Computed values

r²SCAN predicts that InNb6V [Pm-3, #200] has a normalized volume derivative of the magnetic moment, (V/M)(dM/dV) of 3.92 and a bulk modulus (K) of 166 GPa.
r²SCAN gives C3Te2Y6 [C2/m, #12] a normalized volume derivative of the magnetic moment, (V/M)(dM/dV) of 1.06 and a bulk modulus (K) of 76.4 GPa.
r²SCAN predicts that AlCCo2Ru [P4/mmm, #123] has a normalized volume derivative of the magnetic moment, (V/M)(dM/dV) of 2.36 and a bulk modulus (K) of 229 GPa.
r²SCAN predicts that MgMnZr2 [P4/mmm, #123] has a normalized volume derivative of the magnetic moment, (V/M)(dM/dV) of 1.00 and a bulk modulus (K) of 70.3 GPa.
r²SCAN predicts that HfMnNb [Imma, #74] has a normalized volume derivative of the magnetic moment, (V/M)(dM/dV) of 1.75 and a bulk modulus (K) of 121 GPa.
r²SCAN predicts that CuNi [Fd-3m, #227] has a normalized volume derivative of the magnetic moment, (V/M)(dM/dV) of 2.78 and a bulk modulus (K) of 187 GPa.
r²SCAN gives AlMn4W [F-43m, #216] a normalized volume derivative of the magnetic moment, (V/M)(dM/dV) of 2.65 and a bulk modulus (K) of 163 GPa.
r²SCAN+rVV10 gives Ba3SrAu2 [C2/m] a normalized volume derivative of the magnetic moment, (V/M)(dM/dV) of -2.69 and a bulk modulus (K) of 13.2 GPa.